crystal; symmetry; system; functional; remark; result
wurtzite gallium(III) phosphide; -; gallium vacancy (VGa); r2SCAN with HSE06 band edges; further charges may be stable; photoluminescence linewidth at 300 K for recombination of a conduction-band electron with the defect in charge state +1 0.34 eV
La2MgO4 (111); Cmce, orthorhombic; top layer O, then La, La, O and O, from the bulk band edges; HSE06; -; VBM depth below vacuum 4.97 eV
Bi1.25Sb0.75S3; Pnma, orthorhombic; randomly substituted solid solution; r2SCAN+rVV10; -; average volume per atom 25.0 A^3/atom
baddeleyite-type hafnia; -; tantalum–nitrogen complex (TaHf–NO); PBE0; "N_O–Ta_Hf(+6) has rearranged away from the named sites; N_O–Ta_Hf(+6) may not be converged; N_O(+5) may not be converged"; pair binding energy for (N_O–Ta_Hf) (q = +6) from N_O (q = +5) + Ta_Hf (q = +1) (energy cost of separating the pair) -1.28 eV
ordered ZnSnAs1.5P0.5; C2, monoclinic; antimony atom occupying a tin lattice site (SbSn); r2SCAN+rVV10 with HSE06 band edges; -; "no. of unpaired electrons for defect charge +1 0.00; no. of unpaired electrons for defect charge 0 1"
In3MgSr (101); I-4m2, tetragonal; top layer Sr, then In; r²SCAN; -; WF 2.57 eV
AsInSe3; C2/m, monoclinic; magnesium atom occupying an indium lattice site (MgIn); HSE06; further charges may be stable; "(0/-1) acceptor level above the valence band 0.18 eV; (0/-1) acceptor level below the conduction band 0.69 eV"
GdO6RuSr2 (10-1); P21/c, monoclinic; top layer O, then O and O; r²SCAN; -; shift of the outer O atoms toward the vacuum, relative to the slab midplane -0.34 Å
Al9Ni3Y (0001); R32, rhombohedral; top layer 3 Al, then 3 Ni; r²SCAN; -; WF 4.45 eV
NiO10Te2V2 (101); P-1, triclinic; top layer half a plane of Te, then O; r2SCAN+U; -; mean in-plane tensile surface stress 0.5 N/m
antiperovskite Mn3NSn; -; dilute Ir impurity; r²SCAN; "it replaces Sn; with a chemical potential of -0.14 eV for the replaced atom"; dissolution energy from the elemental solute -0.09 eV
As2OSr4 (001); I4/mmm, tetragonal; top layer Sr, then As; r2SCAN+rVV10; -; calculated Eg(surface) 1.19 eV
ordered AgAlTe0.5Se1.5 (001); C2, monoclinic; top layer Se, then Al and, on the other side, top layer Ag, then Te; r2SCAN+rVV10; -; "average surface energy 0.47 J m⁻²; directionally averaged mean tensile surface stress f 0.3 N/m"
Cu2O4Sr; I41/a, tetragonal; -; r2SCAN with HSE06 band edges; -; "p-type Fermi-level pinning energy relative to the valence band maximum 0.69 eV; n-type pinning energy below the conduction band minimum -1.54 eV"
dysprosium hexacyanocobaltate (11-20); P63/mmc, hexagonal; top layer 2 C, then 2 N and DyCoC2N2, from the bulk band edges; HSE06; 4f levels left out; VBM depth below vacuum 7.59 eV
Cu2CdSiTe2Se2; Fmm2; Ni on Cu's site, in the growth that favours it most; r2SCAN+rVV10 with HSE06 band edges; -; "formation energy in the +1 charge state with the Fermi level at the valence band maximum 0.63 eV; formation energy in the 0 charge state with the Fermi level at the valence band maximum 1.12 eV; formation energy in the -1 charge state with the Fermi level at the valence band maximum 2.35 eV"
BeSe4Zn3; P-43m, cubic; antisite zinc on the beryllium sublattice (ZnBe), in the growth limit that most favours this defect; r2SCAN with HSE06 band edges; -; formation energy (EF = Eg/2) -0.10 eV
AlGa2N3; Imm2, orthorhombic; nitrogen vacancy (VN), crystallographic site 4d, (x, y, z) = (0, 0.16, 0.76); DD-RSH-CAM; -; "(+3/+2) triple donor level above the valence band 0.83 eV; (+3/+2) triple donor level below the conduction band 3.50 eV; (+2/+1) double donor level above the valence band 0.94 eV; (+2/+1) double donor level below the conduction band 3.39 eV; (+1/0) donor level above the valence band 3.76 eV; (+1/0) donor level below the conduction band 0.56 eV"
zinc-blende GaAs; F-43m; B on Ga's site next to interstitial H; r²SCAN; -; "pair binding energy for (B_Ga–H_i) (q = +1) from B_Ga (q = 0) + H_i (q = +1) (energy cost of separating the pair) 0.23 eV; pair binding energy for (B_Ga–H_i) (q = -1) from B_Ga (q = 0) + H_i (q = -1) (energy cost of separating the pair) 1.04 eV"
NiAs-type magnesium telluride; P63/mmc, hexagonal; cobalt atom occupying a magnesium lattice site (CoMg), in the growth limit that most favours this defect; r2SCAN+rVV10 with HSE06 band edges; -; "formation energy in the +1 charge state with the Fermi level at the valence band maximum 0.91 eV; formation energy in the 0 charge state with the Fermi level at the valence band maximum 0.92 eV; formation energy in the -1 charge state with the Fermi level at the valence band maximum 2.01 eV"
MgMoO4·H2O; P-1, triclinic; aluminum atom occupying a magnesium lattice site (AlMg); r2SCAN with HSE06 band edges; further charges may be stable; "no. of unpaired electrons for defect charge +1 0.00; no. of unpaired electrons for defect charge 0 1"
21R-silicon carbide; R3m, rhombohedral; hydrogen interstitial (H_i); HSE06; -; "(+1/-1) transition level above the valence band 1.83 eV; (+1/-1) transition level below the conduction band 0.91 eV"
Os4Al13; C2/m; (71-2) surface, ending in Os4Al13 over Os4Al13; r²SCAN; -; γ_surf 1.76 J m⁻²
MoS0.486Se1.514; R3m; random alloy; HSE06; -; "band gap from the valence band maximum to the conduction band edge near k = (0.33, 0.34, 0.5) 1.50 eV; band gap from the valence band maximum to the conduction band edge near k = (0.33, 0.33, 0) 1.51 eV"
P6Rb4Se18Th2; P-1, triclinic; selenium vacancy (VSe), 2i site at (0.27, 0.03, 0.98), under the growth conditions most favorable for the defect; r2SCAN+rVV10 with HSE06 band edges; "further charges may be stable; From another starting structure this defect rearranged the whole cell, so a lower form exists, its energies are upper limits, and its levels may be wrong"; formation energy (EF = Eg/2) 0.35 eV
RuSc3Si3 (101); Pnma, orthorhombic; top layer Ru, then ScSi; r²SCAN; -; mean in-plane tensile surface stress 0.9 N/m
inverse spinel zinc orthostannate; Imma, orthorhombic; oxygen vacancy hopping, ion charge: -2, path: the easiest; r2SCAN on a learned potential's paths; -; migration energy barrier 1.13 eV
alpha-aluminium fluoride (10-14); -; top layer F, then AlF, from the bulk band edges; r²SCAN; -; VBM depth below vacuum 12.95 eV
BrHK2O; P21/m, monoclinic; hydrogen interstitial (H_i); r2SCAN with HSE06 band edges; -; "ZPL energy for hole capture by the 0 charge state 3.42 eV; lattice relaxation energy for hole capture by the 0 charge state 3.14 eV; mean energy of the phonons coupled to hole capture by a centre of charge 0 153 meV; classical barrier for nonradiative hole capture in charge state 0 0.01 eV"
alpha-potassium hydrogen difluoride; -; sulfur atom occupying a fluorine lattice site (SF); r2SCAN with HSE06 band edges; further charges may be stable; "ZPL energy for hole capture by the -1 charge state 5.26 eV; lattice relaxation energy for hole capture by the -1 charge state 1.63 eV; mean energy of the phonons coupled to hole capture by a centre of charge -1 82 meV; Huang–Rhys factor S (lower bound, hole capture, q = -1) 19.9; classical barrier for nonradiative hole capture in charge state -1 2.03 eV; luminescence peak if a centre of charge -1 captures a hole radiatively 3.63 eV"
breithauptite (NiSb); P63/mmc; (10-10) surface, ending in Sb over 2 Ni; r²SCAN; -; shift of the outer Sb atoms toward the vacuum, relative to the slab midplane -0.10 Å
PtTe; R-3m, rhombohedral; dilute Co impurity; r2SCAN+rVV10; it replaces Pt; "ΔH_sol at saturation 1.42 eV; ΔV -2.4 Å³ per solute atom; magnetic moment of the solute atom 1.4 μB"